Computed values

orthorhombic GaAl2BAs4 [No. 38] by LAK (remark: doubtful: it includes the strain energy of another functional's geometry) => formation energy -0.27 eV/atom
monoclinic NbIr [No. 11] by PET-OMAD-S (machine-learned potential) => formation energy -0.53 eV/atom
PtAu [P63/mmc] by DFT (LDA) => formation energy 0.06 eV/atom
monoclinic InAl2GaAs2Sb2 [No. 6] by MS0 => formation energy -0.30 eV/atom
tetragonal VRh [No. 123] by PET-OMat-S (machine-learned potential) => formation energy -0.36 eV/atom
monoclinic Ga4AlInN4SbP [No. 8] by PET-OMat-S (machine-learned potential) => formation energy -0.17 eV/atom
L12 CrPd3 by DFT-r2SCAN (remark: not the ground state) => formation energy -0.13 eV/atom
Ca3BeN2O [P4/mmm] by DFT-r2SCAN => formation energy -1.73 eV/atom
Ti4AuC2S [P-6m2] by r2SCAN+D3(BJ) => formation energy -1.15 eV/atom
tetragonal Pd2CuAl [No. 123] by DFT-PBEsol => formation energy -0.64 eV/atom
cubic La4Sb3As [No. 221] by SCAN (remark: doubtful: it includes the strain energy of another functional's geometry) => formation energy -1.47 eV/atom
SnSi3Ge4 [R3m] by PET-MAD-S 1.6 (machine-learned potential) => formation energy 0.06 eV/atom
triclinic Rb2Sb2STeSe2 [No. 1] by PET-OMAD-S (machine-learned potential) => formation energy -0.62 eV/atom
tetragonal Zn2SnSiAs4 [No. 121] by DFT (LDA) => formation energy -0.15 eV/atom
MgZr4Cu [P4/mmm] by DFT-r2SCAN => formation energy -0.07 eV/atom
Pb4ZnS5 [R-3m] by DFT-HSE06 => formation energy -0.54 eV/atom